## elementary step NH3* → NH2* + H* on C6H6-covered Mo(110) with 1.1 preadsorbed C6H6 per nm², cell cross-section 1.75 nm^2
rev-vdW-DF2 results
remark: not checked against measurements
reaction energy (each species adsorbed separately): -0.88 eV

## CH3CO* dissociation into CH3* and CO* on Ru(0001)
r²SCAN+rVV10//rev-vdW-DF2 results
remark: not checked against measurements
reaction energy (each species adsorbed separately): -0.80 eV

## Cl atom transfer from adsorbed SiClI2 to the Si-terminated NbSi2(10-12) surface, leaving SiI2*
r²SCAN+rVV10//rev-vdW-DF2 results
remark: not checked against measurements; the surface itself rearranges
reaction energy (each species adsorbed separately): -0.70 eV

## surface reaction CH3CC(O)CCHCHC* + O* ⟶ CH2CC(O)CCHCHC* + OH* on the Ir(111) slab
optB88-vdW//rev-vdW-DF2 results
remark: not checked against measurements
reaction energy (each species adsorbed separately): -0.05 eV

## NH2/NH-terminated amorphous Si3N4 (4.3 NH2/nm², 4.3 NH/nm²), reaction N-H* + HfCl4 → N-HfCl3* + HCl at a full inhibitor layer of CF3COOH (bound by CF3COOH + NH2* → C2O2F3* + NH3; 3.4 per nm²), simulation cell cross-section 1.16 nm²
ωB97M-V//r²SCAN+rVV10 results
remark: not checked against measurements; its edge-sharing tetrahedra may be unusually reactive; one patch of a glass that a learned potential made; the slab has a lower form
reaction energy (from the separated reactants to the adsorbed products): 0.05 eV
reaction energy (from the separated reactants to the separated products): 0.00 eV

## the reaction BH2Cl* → BHCl* + H* on Rh(111)
optB88-vdW//rev-vdW-DF2 results
remark: not checked against measurements
reaction energy (each species adsorbed separately): 0.19 eV

## the reaction Al(CH3CH(CH2)CH3)F* → AlF* + CH3CH(CH2)CH3* on Al/Rh-terminated RhAl(110)
rev-vdW-DF2 results
remark: this method puts whole depositions too far uphill
reaction energy (each species adsorbed separately): 0.12 eV

## bare TiN(100), reaction [C2H3O2]* + Zr(NMe2)4 → NMe2* + [C2H3O2]Zr(NMe2)3* (Zr(NMe2)4 = tetrakis(dimethylamido)zirconium) at a full inhibitor layer of acetic acid (bound by AcOH → C2H3O2* + ½ H2; 5.6 per nm²), less one molecule per cell,, 1.78 nm² cell
rev-vdW-DF2//r²SCAN+rVV10 results
remark: not checked against measurements
reaction energy (from the separated reactants to the adsorbed products): -0.15 eV

## W(110)-(2×1)-O (0.5 ML, threefold hollow sites), reaction H2 → H* + H* (with one H going to the surface's O), simulation cell cross-section 1.13 nm²
r²SCAN+rVV10 results
remark: not checked against measurements
reaction energy (from the separated reactants to the adsorbed products): -0.19 eV

## a-WO3 surface (4.1 OH nm⁻²) representing the native oxide of tungsten, reaction MoOCl4 → MoOCl3* + Cl*, simulation cell cross-section 1.46 nm²
HSE06-D3(BJ)//r²SCAN+rVV10 results
remark: not checked against measurements; one patch of a glass that a learned potential made
reaction energy (from the separated reactants to the adsorbed products): -1.12 eV

## GaN(0001), with OH on three in four of the top Ga atoms and H2O on the rest, reaction O-H* + MoO2Cl2 → O-MoO2Cl* + HCl (first ligand exchange), periodic surface cell, 1.05 nm²
RPBE//r²SCAN+rVV10 results
remark: not checked against measurements; the polar slab has an unscreened field
reaction energy (from the separated reactants to the separated products, at the best site found): 0.22 eV

## non-crystalline HfO2 with 6.7 surface OH groups per square nanometer, reaction [C4H9S]* + HfCp2Me2 → Me* + [C4H9S]Hf(C5H5)2Me (HfCp2Me2 = bis(cyclopentadienyl)dimethylhafnium) at a full inhibitor layer of butanethiol (bound by BuSH + OH* → C4H9S* + H2O; 3.3 per nm²), less one molecule per cell,, simulation cell cross-section 1.19 nm²
HSE06-D3(BJ)//r²SCAN+rVV10 results
remark: not checked against measurements; one patch of a glass that a learned potential made
reaction energy (from the separated reactants to the adsorbed products): 0.18 eV
reaction energy (from the separated reactants to the separated products): 1.68 eV